Computed values

ordered Cd0.25Zn0.5Hg0.25Se0.75Te0.25 in Cm, #8 by MS-B86bl (remark: doubtful: it includes the strain energy of another functional's geometry) -> mixing energy relative to CdZn3Se3Te and CdHg3Se3Te in the Cm structure 4.332 meV per atom